{"compound": "Mn₂P₃O₁₀", "space_group": "P1̄, no. 2", "method": "r²SCAN+U", "single-crystal elastic constant C44 [GPa]": 21.1, "single-crystal elastic constant C55 [GPa]": 32.4, "single-crystal elastic constant C66 [GPa]": 25.0, "single-crystal elastic constant C14 [GPa]": 7.9, "single-crystal elastic constant C15 [GPa]": 1.0, "single-crystal elastic constant C16 [GPa]": 14.4}
{"compound": "SrLaAu₂Ge₂", "space_group": "Imm2, no. 44", "method": "DFT (r2SCAN)", "single-crystal elastic constant C44 [GPa]": 32.3, "single-crystal elastic constant C55 [GPa]": 41.8, "single-crystal elastic constant C66 [GPa]": 32.1}
{"compound": "Ba₂MgIn₃", "space_group": "Cm, no. 8", "method": "DFT (r2SCAN)", "single-crystal elastic constant C11 [GPa]": 61.6, "single-crystal elastic constant C12 [GPa]": 17.2, "single-crystal elastic constant C13 [GPa]": 14.2, "single-crystal elastic constant C22 [GPa]": 66.3, "single-crystal elastic constant C23 [GPa]": 18.7, "single-crystal elastic constant C33 [GPa]": 57.8}
{"compound": "C₃H₁₂Ga₂N₂Se₇", "space_group": "P2₁, no. 4", "method": "r²SCAN+rVV10", "single-crystal elastic constant C11 [GPa]": 24.2, "single-crystal elastic constant C12 [GPa]": 11.6, "single-crystal elastic constant C13 [GPa]": 13.9, "single-crystal elastic constant C22 [GPa]": 33.5, "single-crystal elastic constant C23 [GPa]": 11.3, "single-crystal elastic constant C33 [GPa]": 29.4}
{"compound": "Y₂Fe₂In", "space_group": "Cmmm, no. 65", "method": "DFT (r2SCAN)", "single-crystal elastic constant C44 [GPa]": 37.8, "single-crystal elastic constant C55 [GPa]": 54.1, "single-crystal elastic constant C66 [GPa]": 57.3}
{"compound": "Ba₂Cu₂ThS₅", "space_group": "C2/m, no. 12", "method": "DFT (r2SCAN)", "single-crystal elastic constant C46 [GPa]": 5.0}
{"compound": "TaMo2B4", "space_group": "Immm", "method": "DFT (r2SCAN)", "single-crystal elastic constant C11 [GPa]": 615, "single-crystal elastic constant C12 [GPa]": 190, "single-crystal elastic constant C13 [GPa]": 184, "single-crystal elastic constant C22 [GPa]": 532, "single-crystal elastic constant C23 [GPa]": 226, "single-crystal elastic constant C33 [GPa]": 553}
{"compound": "Ni₅IrCu₂", "space_group": "Immm, no. 71", "method": "DFT (r2SCAN)", "single-crystal elastic constant C11 [GPa]": 385, "single-crystal elastic constant C12 [GPa]": 94.7, "single-crystal elastic constant C13 [GPa]": 180, "single-crystal elastic constant C22 [GPa]": 362, "single-crystal elastic constant C23 [GPa]": 179, "single-crystal elastic constant C33 [GPa]": 292}
{"compound": "Au₄InSb", "space_group": "Cm, no. 8", "method": "DFT (r2SCAN)", "single-crystal elastic constant C46 [GPa]": -4.0}
{"compound": "Sr₂CaNi₇B₂", "space_group": "R3̄m, no. 166", "method": "DFT (r2SCAN)", "single-crystal elastic constant C11 [GPa]": 177, "single-crystal elastic constant C12 [GPa]": 68.3, "single-crystal elastic constant C13 [GPa]": 60.8, "single-crystal elastic constant C33 [GPa]": 175, "single-crystal elastic constant C44 [GPa]": 41.2, "single-crystal elastic constant C14 [GPa]": 7.0}
{"compound": "Cs3Sb2(NO3)3F6", "space_group": "C2/c", "method": "DFT (r2SCAN)", "single-crystal elastic constant C11 [GPa]": 23.8, "single-crystal elastic constant C12 [GPa]": 10.2, "single-crystal elastic constant C13 [GPa]": 8.7, "single-crystal elastic constant C22 [GPa]": 28.5, "single-crystal elastic constant C23 [GPa]": 12.6, "single-crystal elastic constant C33 [GPa]": 25.7}
{"compound": "NaY(SeO3)2", "space_group": "Pna21", "method": "DFT (r2SCAN)", "single-crystal elastic constant C44 [GPa]": 23.1, "single-crystal elastic constant C55 [GPa]": 28.6, "single-crystal elastic constant C66 [GPa]": 30.0}
{"compound": "FeHC₅O₄", "space_group": "C2/m, no. 12", "method": "DFT (r2SCAN)", "single-crystal elastic constant C44 [GPa]": 49.9, "single-crystal elastic constant C55 [GPa]": 23.9, "single-crystal elastic constant C66 [GPa]": 11.7, "single-crystal elastic constant C15 [GPa]": 2.5, "single-crystal elastic constant C25 [GPa]": 12.5, "single-crystal elastic constant C35 [GPa]": 19.7}
{"compound": "Ba₂GaGeN", "space_group": "P2₁/m, no. 11", "method": "r²SCAN+rVV10", "single-crystal elastic constant C11 [GPa]": 87.0, "single-crystal elastic constant C12 [GPa]": 23.5, "single-crystal elastic constant C13 [GPa]": 33.1, "single-crystal elastic constant C22 [GPa]": 106, "single-crystal elastic constant C23 [GPa]": 21.8, "single-crystal elastic constant C33 [GPa]": 71.2}
{"compound": "YRu₂SiP", "space_group": "I4mm, no. 107", "method": "DFT (r2SCAN)", "single-crystal elastic constant C11 [GPa]": 328, "single-crystal elastic constant C12 [GPa]": 131, "single-crystal elastic constant C13 [GPa]": 95.8, "single-crystal elastic constant C33 [GPa]": 264, "single-crystal elastic constant C44 [GPa]": 98.6, "single-crystal elastic constant C66 [GPa]": 147}
{"compound": "Mg₂Rh₂In₃", "space_group": "C2/m, no. 12", "method": "DFT (r2SCAN)", "single-crystal elastic constant C11 [GPa]": 91.0, "single-crystal elastic constant C12 [GPa]": 75.2, "single-crystal elastic constant C13 [GPa]": 55.2, "single-crystal elastic constant C22 [GPa]": 124, "single-crystal elastic constant C23 [GPa]": 78.1, "single-crystal elastic constant C33 [GPa]": 142}
{"compound": "ordered CaZr₀.₅Ti₀.₅GeO₅", "space_group": "P1̄, no. 2", "method": "DFT (r2SCAN)", "single-crystal elastic constant C44 [GPa]": 71.1, "single-crystal elastic constant C55 [GPa]": 75.9, "single-crystal elastic constant C66 [GPa]": 66.0, "single-crystal elastic constant C14 [GPa]": -5.6, "single-crystal elastic constant C15 [GPa]": 33.6, "single-crystal elastic constant C16 [GPa]": -37.3}
{"compound": "C₂H₈Cl₆CuNZr", "space_group": "P2₁/c, no. 14", "method": "r²SCAN+rVV10", "single-crystal elastic constant C11 [GPa]": 19.6, "single-crystal elastic constant C12 [GPa]": 13.0, "single-crystal elastic constant C13 [GPa]": 11.2, "single-crystal elastic constant C22 [GPa]": 21.3, "single-crystal elastic constant C23 [GPa]": 13.8, "single-crystal elastic constant C33 [GPa]": 40.4}
{"compound": "Sr₂Ni₃", "space_group": "Cmce, no. 64", "method": "DFT (r2SCAN)", "single-crystal elastic constant C44 [GPa]": 26.5, "single-crystal elastic constant C55 [GPa]": 40.5, "single-crystal elastic constant C66 [GPa]": 21.6}
{"compound": "M'-holmium orthotantalate", "method": "DFT (r2SCAN)", "single-crystal elastic constant C11 [GPa]": 336, "single-crystal elastic constant C12 [GPa]": 97.1, "single-crystal elastic constant C13 [GPa]": 131, "single-crystal elastic constant C22 [GPa]": 205, "single-crystal elastic constant C23 [GPa]": 99.7, "single-crystal elastic constant C33 [GPa]": 340}
{"compound": "CuAu₄", "space_group": "I4/mmm, no. 139", "method": "DFT (r2SCAN)", "single-crystal elastic constant C11 [GPa]": 169, "single-crystal elastic constant C12 [GPa]": 145, "single-crystal elastic constant C13 [GPa]": 151, "single-crystal elastic constant C33 [GPa]": 163, "single-crystal elastic constant C44 [GPa]": 39.8, "single-crystal elastic constant C66 [GPa]": 29.3}
{"compound": "ramsdellite-type titanium(IV) oxide", "method": "DFT (r2SCAN)", "single-crystal elastic constant C44 [GPa]": 52.9, "single-crystal elastic constant C55 [GPa]": 41.5, "single-crystal elastic constant C66 [GPa]": 98.3}
{"compound": "Sc₂Co₃Si₅", "space_group": "C2/c, no. 15", "method": "DFT (r2SCAN)", "single-crystal elastic constant C46 [GPa]": -12.6}
{"compound": "BaSF₆", "space_group": "C2, no. 5", "method": "DFT (r2SCAN)", "remark": "elastically unstable", "single-crystal elastic constant C11 [GPa]": 65.6, "single-crystal elastic constant C12 [GPa]": 29.7, "single-crystal elastic constant C13 [GPa]": 26.9, "single-crystal elastic constant C22 [GPa]": 47.6, "single-crystal elastic constant C23 [GPa]": 20.1, "single-crystal elastic constant C33 [GPa]": 34.7}
{"compound": "Na₃Sc₂(PO₄)₃", "space_group": "Cc, no. 9", "method": "DFT (r2SCAN)", "single-crystal elastic constant C11 [GPa]": 158, "single-crystal elastic constant C12 [GPa]": 59.5, "single-crystal elastic constant C13 [GPa]": 64.3, "single-crystal elastic constant C22 [GPa]": 179, "single-crystal elastic constant C23 [GPa]": 62.0, "single-crystal elastic constant C33 [GPa]": 105}
{"compound": "KLi₃PbO₄", "space_group": "P1̄, no. 2", "method": "DFT (r2SCAN)", "single-crystal elastic constant C45 [GPa]": 3.7, "single-crystal elastic constant C46 [GPa]": -4.3, "single-crystal elastic constant C56 [GPa]": 5.0}
{"compound": "β-NaFeO2-type lithium gallium diselenide", "method": "DFT (r2SCAN)", "single-crystal elastic constant C44 [GPa]": 19.9, "single-crystal elastic constant C55 [GPa]": 15.4, "single-crystal elastic constant C66 [GPa]": 21.9}
{"compound": "Y₄Pd₃Al", "space_group": "Pmm2, no. 25", "method": "DFT (r2SCAN)", "single-crystal elastic constant C44 [GPa]": 32.7, "single-crystal elastic constant C55 [GPa]": 15.5, "single-crystal elastic constant C66 [GPa]": 41.2}
{"compound": "Zr₂PdAl₃", "space_group": "R3̄m, no. 166", "method": "DFT (r2SCAN)", "single-crystal elastic constant C11 [GPa]": 239, "single-crystal elastic constant C12 [GPa]": 70.1, "single-crystal elastic constant C13 [GPa]": 78.3, "single-crystal elastic constant C33 [GPa]": 263, "single-crystal elastic constant C44 [GPa]": 79.1, "single-crystal elastic constant C14 [GPa]": -3.6}
{"compound": "Sr₂BiGaO₆", "space_group": "P2₁/c, no. 14", "method": "DFT (r2SCAN)", "single-crystal elastic constant C44 [GPa]": 88.2, "single-crystal elastic constant C55 [GPa]": 80.5, "single-crystal elastic constant C66 [GPa]": 56.2, "single-crystal elastic constant C15 [GPa]": 4.5, "single-crystal elastic constant C25 [GPa]": 6.1, "single-crystal elastic constant C35 [GPa]": -10.2}
{"compound": "Pr₂SiO₄Te", "space_group": "P2₁/c, no. 14", "method": "DFT (r2SCAN)", "single-crystal elastic constant C46 [GPa]": 0.5}
{"compound": "In₂Bi", "space_group": "P6₃/mmc, no. 194", "method": "r²SCAN+rVV10", "single-crystal elastic constant C11 [GPa]": 57.6, "single-crystal elastic constant C12 [GPa]": 48.1, "single-crystal elastic constant C13 [GPa]": 27.8, "single-crystal elastic constant C33 [GPa]": 80.0, "single-crystal elastic constant C44 [GPa]": 15.6}